First-principles data

Crystal & Space group & System & Theory & Remark & Result \\
\hline
Sc2In2Al3N7 & #160 & ε_biax = +3% in the (0001) plane & GGA-PBEsol & - & direction-averaged hole mass m_h (harmonic mean) 0.632 m_0; strain energy 27.64 meV atom⁻¹; average in-plane normal stress (+ tensile, − compressive) 13.74 GPa \\
B6N5P & #155 & - & GLLB-SC & - & direction-averaged hole mass m_h (harmonic mean) 0.561 m_0 \\
InAlN2 & #156 & - & GGA-PBE & - & direction-averaged hole mass m_h (harmonic mean) 0.447 m_0 \\
W2Mo2SSe7 & #8 & - & GFN1-xTB (tight binding) & - & direction-averaged hole mass m_h (harmonic mean) 0.675 m_0 \\
Ga2AlN3 & #156 & ε_biax = +3% in the (0001) plane & GGA-PBEsol & - & direction-averaged hole mass m_h (harmonic mean) 0.453 m_0; strain energy 26.45 meV atom⁻¹; average in-plane normal stress (+ tensile, − compressive) 12.27 GPa \\
MgHg3Ge2Se8 & #5 & +1.6% biaxial strain parallel to (001), zero out-of-plane strain & GGA-PBE & - & direction-averaged hole mass m_h (harmonic mean) 0.253 m_0; strain energy 2.666 meV atom⁻¹; average in-plane normal stress (+ tensile, − compressive) 0.992 GPa \\
GeSi3O8 & #12 & ε_biax = +1% in the (001) plane & PBE+D3(BJ) & - & direction-averaged hole mass m_h (harmonic mean) 1.281 m_0 \\
HfZrS4 & - & sheet, uniaxial Δa/a_0 = +2.4% at fixed transverse dimensions, with a the shortest lattice vector & DFT-LDA & - & direction-averaged hole mass m_h (harmonic mean) 0.239 m_0 \\
ZrTiN2O & Cm & at 5 GPa & GGA-PBE & - & direction-averaged hole mass m_h (harmonic mean) 0.858 m_0 \\
Ba2TiSnO6 & #25 & -1.6% uniaxial deformation along [001] & GGA-PBEsol & doubtful & direction-averaged hole mass m_h (harmonic mean) 1.098 m_0 \\
HPbOCl & Pnma & +2.25% shear strain between [001] and [010] & DFT-LDA & doubtful & direction-averaged hole mass m_h (harmonic mean) 1.348 m_0 \\
ScLuAl2O6 & #164 & - & GGA-PBE & - & direction-averaged hole mass m_h (harmonic mean) 1.133 m_0 \\
YScGaN3 & #156 & +1% uniaxial deformation along [11-20] & GGA-PBEsol & - & direction-averaged hole mass m_h (harmonic mean) 0.631 m_0; strain energy 0.609 meV atom⁻¹; uniaxial stress (+ tensile, − compressive) 1.718 GPa \\
TlGaS2 & P-6m2 & - & DFT-LDA & doubtful: the gap is so narrow that the bands may be inverted & direction-averaged hole mass m_h (harmonic mean) 0.184 m_0 \\
Ge2COS & Cc & +1.5% biaxial strain in the (001) plane, other dimensions held & GGA-PBEsol & - & direction-averaged hole mass m_h (harmonic mean) 1.563 m_0 \\
Zn4GeSiO8 & I-4 & - & GGA-PBEsol & doubtful & direction-averaged hole mass m_h (harmonic mean) 2.801 m_0 \\
Bi2ScAlO6 & #123 & - & GGA-PBEsol & doubtful & direction-averaged hole mass m_h (harmonic mean) 1.409 m_0 \\
Sr2TiPbO6 & #38 & - & GGA-PBE & doubtful & direction-averaged hole mass m_h (harmonic mean) 1.485 m_0 \\
AlBiO4 & #154 & - & mBJ & doubtful & direction-averaged hole mass m_h (harmonic mean) 7.468 m_0 \\
LiC & #71 & +2% biaxial strain parallel to (001), zero out-of-plane strain & GGA-PBE & - & direction-averaged hole mass m_h (harmonic mean) 1.909 m_0; strain energy 3.589 meV atom⁻¹; average in-plane normal stress (+ tensile, − compressive) 2.352 GPa \\
Mg2Zn2STe3 & #6 & +1.6% biaxial strain parallel to (001), zero out-of-plane strain & PBE+D3(BJ) & - & direction-averaged hole mass m_h (harmonic mean) 0.286 m_0 \\
HfWO5 & Pmn21 & - & RPBE & doubtful & direction-averaged hole mass m_h (harmonic mean) 3.522 m_0 \\
ScSbTe3 & - & sheet & GGA-PBE & - & direction-averaged hole mass m_h (harmonic mean) 0.317 m_0 \\
Mg3Cd2O5 & #139 & - & LAK & - & direction-averaged hole mass m_h (harmonic mean) 0.728 m_0 \\